First-principles data

At the r2SCAN level, the (010) surface of YbTaO4 (ytterbium tantalate) [P2/c, no. 13] (2 O termination above Yb) shows a local moment on the ytterbium atoms nearest the surface of 0.92 Bohr magnetons.

According to r2SCAN, D03 TaW3 (110) (TaW3 termination above TaW3) has a WF of 4.8 eV.

At the RPA+ on r2SCAN's orbitals level, Sc migration by the vacancy mechanism in SnO2 (rutile, on Sn's site, paired with a vacancy of Sn, charge -5) (remark: r2SCAN's barrier changed by -0.33 eV from the smaller supercell to the larger, so it may not be converged in the cell's size; The guest and the vacancy have formal charges of one sign, so they may repel, and be kept together only by the definition; this method missed its lab check) shows a ΔEm for three-dimensional migration of 2.61 eV.

According to r2SCAN with HSE06 band edges, a substitutional N impurity at the O site (NO) in Lu2Sn2O7 (lutetium stannate) [Fd-3m, no. 227] (Wyckoff position 48f (0.41, 0.12, 0.12)) has an emission FWHM at 300 K for electron capture in charge state 0 of 0.67 eV.

At the r2SCAN+U level, a randomly substituted solid solution of LaTi0.5Ga0.5O3 [Pnma, no. 62] shows a mixing enthalpy of 6.8 meV atom⁻¹, an Ω (regular solution model) of 0.136 eV per shared site, a net spin magnetic moment per atom of 0.00 μB/atom, a density of 6.66 g/cm^3 and a V/V_Vegard − 1 of 0.4 %.

According to r2SCAN, BaP4Pd2 (101) [I4/mmm, no. 139] (half a layer of Ba termination above Pd) has a WF of 2.7 eV.

At the r2SCAN+rVV10 with HSE06 band edges level, a Te antisite on the Pb site (TePb) in rock-salt lead telluride (growth conditions giving the lowest defect formation energy) (remark: further charges may be stable) shows a formation energy for EF in the middle of the band gap of 1.14 eV.

According to HSE06, an interstitial Mg atom (Mg_i) in ZnInGaO4 (indium gallium zinc oxide) [R3m, no. 160] (remark: further charges may be stable) has a charge-state transition level (+2/+1) referenced to the VBM of 2.92 eV, a charge-state transition level (+2/+1) under the CBM of 0.11 eV, a charge-state transition level (+1/0) referenced to the VBM of 3.00 eV and a charge-state transition level (+1/0) under the CBM of 0.03 eV.

At the r2SCAN with HSE06 band edges level, a La antisite on the Ga site (LaGa) in orthorhombic lanthanum gallate [Pnma, no. 62] (growth conditions giving the lowest defect formation energy) shows a defect formation energy at the valence band maximum (q = +2) of 3.24 eV, a defect formation energy at the valence band maximum (q = +1) of 2.82 eV and a defect formation energy at the valence band maximum (q = 0) of 3.77 eV.

At the r2SCAN level, IrRu2V (001) [P1, no. 1] (2 Ru termination above V) shows a WF of 4.8 eV.

According to r2SCAN, La2Ni3Ru (0001) [R-3m, no. 166] (Ru termination above La) has a WF of 3.0 eV.

At the DD-RSH-CAM level, a missing N atom (VN) in Hf2N2Se [P6_3/mmc, no. 194] (remark: further charges may be stable) shows a charge-state transition level (+3/+2) referenced to the VBM of 0.29 eV, a charge-state transition level (+3/+2) under the CBM of 1.26 eV, a charge-state transition level (+2/+1) referenced to the VBM of 0.44 eV, a charge-state transition level (+2/+1) under the CBM of 1.11 eV, a charge-state transition level (+1/0) referenced to the VBM of 1.54 eV and a charge-state transition level (+1/0) under the CBM of 0.01 eV.

According to r2SCAN+U, BaO16Ti8 (010) [P-1, no. 2] (half a layer of Ba termination above 2 O) has an outward displacement of the outermost Ba atoms relative to the slab centre of -0.48 Å.

According to r2SCAN+rVV10 with HSE06 band edges, a Hf self-interstitial (Hf_i) in HfS2 (hafnium disulfide) [R-3m, no. 166] has a charge-state transition level (+4/+3) referenced to the VBM of 1.07 eV and a charge-state transition level (+4/+3) under the CBM of 0.71 eV.

According to DD-RSH-CAM, a Ga antisite on the Ca site (GaCa) in monoclinic calcium gallate (4e site (0.46, 0.24, 0.15)) has a charge-state transition level (+1/0) referenced to the VBM of 5.30 eV, a charge-state transition level (+1/0) under the CBM of 1.50 eV, a charge-state transition level (0/-1) referenced to the VBM of 5.50 eV and a charge-state transition level (0/-1) under the CBM of 1.31 eV.

According to r2SCAN, Al7O16Sr6 (110) [I-43d, no. 220] (half a layer of Al2O4 termination above Al, O, SrO2, AlO, Sr, 2 O, Sr2Al, 2 O, Sr, AlO, SrO2, O, Al and Al2O4) has an outward displacement of the outermost Al atoms relative to the slab centre of -0.57 Å.

At the r2SCAN level, Al2CaPt2 (103) [I4/mmm, no. 139] (Al termination above Pt) shows a WF of 3.9 eV.

According to r2SCAN, wurtzite-derived Mg2N3Sb (110) (MgSbN2 termination above MgN) has a surface energy σ of 1.8 J/m2.

At the HSE06 level, the complex formed by an interstitial O atom and an interstitial F atom (O_i–F_i) in diamond-cubic germanium [Fd-3m, no. 227] (remark: shallow levels aren't counted) shows a most positive stable net charge of 1 e and a most negative stable charge state of -1 e.

At the r2SCAN level, CaIr2P2 (10-11) [P3_221, no. 154] (P termination above Ir) shows a WF of 4.5 eV.

According to r2SCAN+U, a randomly substituted solid solution of Sr2V0.467Rh0.533O4 [I4/mmm, no. 139] has a volume of 13 A^3/atom.

At the RPA+ on r2SCAN's orbitals level, diffusion of O-site N via O vacancies in garnet YAG (singly negative) (remark: At the highest saddle the closed shell isn't the lowest electronic state; this method missed its lab check) shows an E_mig for diffusion along [1 -1 -1] of 3.48 eV.

At the HSE06 level, the complex formed by a substitutional As impurity at the Ge site and a substitutional Al impurity at the Ge site (AsGe–AlGe) in rutile germanium dioxide (remark: shallow levels aren't counted) shows an energetically favoured charge state throughout the gap of 0 e.

At the r2SCAN+rVV10 level, a hole trapped by its own lattice distortion in rhombohedral boron monosulfide (remark: no self-trapped carrier was found) shows a stabilisation energy of the self-trapped state of 0.00 eV.